First-principles data

crystal	case	method	remark	solute segregation energy to the energetically preferred site from a substitutional site in bulk IrAl (negative if bound) [eV]
IrAl (CsCl prototype), Σ5 (310)[001] symmetric tilt GB, Cl on Al site	one solute atom per 0.85 nm²	RPBE	not checked against measurements; the solute relaxes over 1 Å off that site	-2.02